{"formula": "unsupported (10-10)-oriented slab of 4 cation layers from the P-3m1 hexagonal polymorph of La2O3", "case": "indexed on a 3.9 × 3.9 × 6.1 Å cell, 2×1 cell, with 2 H2O taken up on each face per 48 Å² cell", "xc": "PBEsol on r2SCAN+rVV10 geometries", "remark": "not checked against measurements", "energy referenced to the bulk hexagonal (P-3m1) phase and gaseous H2O at 0 K [meV per cation]": 8.5}